- gallium(III) nitride (GaN), oxygen replacing nitrogen (O$_{\mathrm{N}}$), direction-averaged, q = +1, n$_{def}$ = 1e20 cm⁻³, carrier-phonon scattering not included: r²SCAN + T-matrix and Boltzmann transport (remark: this method missed its lab check on dopants that give free carriers) κ$_{lat}$ at 300 K with the defects modeled as pure mass disorder 240 W/(m·K)
- titanium trialuminide (Al$_3$Ti) (space group #139), (001)-oriented surface, outer planes as cut: AlTi/Al2/AlTi/Al2 at depths of 0.0/2.2/4.3/6.5 Å, axes: 3.8 × 3.8 × 8.6 Å: RPBE//rev-vdW-DF2 (remark: not checked against measurements) γ$_{surf}$ (at mid-range chemical potentials) 2.07 J/m2
- low-density a-InGaZnO$_4$ (ρ = 5.24 g/cm³), O atom (bonded to 3 In and 1 Zn at 1.94 to 2.44 Å), quenched, defect-free, sample ID 4: r2SCAN meta-GGA (remark: such values missed their lab check; a learned potential made the glass; the sign means little, as η is near 1) ¹⁷O quadrupolar coupling constant C_Q 2.21 MHz, η (EFG) 0.98
- HF adsorbate on Mo(110): rev-vdW-DF2 (remark: this method missed its lab check on binding energies) adsorption Gibbs free energy ΔG$_{ads}$(T, p) at T = 200 °C and p = 10 Pa, harmonic approximation 0.62 eV, adsorption Gibbs free energy ΔG$_{ads}$(T, p) at T = 300 °C and p = 10 Pa, harmonic approximation 0.81 eV, adsorption Gibbs free energy ΔG$_{ads}$(T, p) at T = 400 °C and p = 10 Pa, harmonic approximation 1.00 eV
- YAl$_3$N$_4$ (space group #8), tungsten replacing yttrium (W$_{\mathrm{Y}}$), ordered phase of the alloy: r²SCAN with HSE06 band edges (remark: spin-orbit coupling matters here, and is left out; less sure for a partly filled d or f shell; an unsure finite-size correction; the host's gap may be too narrow) triple donor level (2+/3+) above E$_v$ 1.67 eV, triple donor level (2+/3+) below E$_c$ 2.04 eV
- amorphous Si$_{46}$N$_{32}$C$_{26}$H$_{28}$ (SiCN:H, [H] = 21 at.%), reaction Si-H + H2O → Si-OH + H2 of one molecule with one Si-H bond, at one Si–H bond of length 1.49 Å chosen for a low saddle-point energy, with nearest neighbours 1 H, 1 N and 2 C for the attacked atom and 1 Si for the leaving atom: PBE0-D3(BJ) on r²SCAN+rVV10 geometries (remark: not checked against measurements; the glass is a bond-switching model; this glass's gap and easiest reactions may be those of defects) energy of the unreacted molecule adjacent to the bond vs. the isolated molecule and guest-free glass -0.82 eV
- bare Cu(111), C atom (bonded to 2 H and 2 C; one of 2 alike) of intact adsorbed BuNH2, coverage 1.14 per nm²: r²SCAN on r²SCAN+rVV10 geometries atoms-in-molecules (AIM) charge on C in the ground state 0.07 e, range of initial-state C 1s core-level shifts among like atoms (max − min) 0.19 eV
- amorphous mixed oxide of indium, gallium and zinc in the atomic proportions 1:3:6, O atom (neighbours Zn at 1.86 Å (which has 3 O), Ga at 1.90 Å (4 O), Zn at 1.99 Å (4 O), Zn at 2.07 Å (3 O); 2.73 Å from the defect) at an O vacancy holding one H (charge +1; as H on metal; the missing O was bonded to 1 Ga and 2 Zn; nearest metals Ga at 1.8 Å, Zn at 1.9 Å, Zn at 2.3 Å, Zn at 2.6 Å and Ga at 3.3 Å): LAK on r²SCAN geometries (remark: such values missed their lab check; a learned potential made the glass; the sign means little, as η is near 1) ¹⁷O quadrupolar coupling constant C_Q 1.73 MHz, η (EFG) 0.99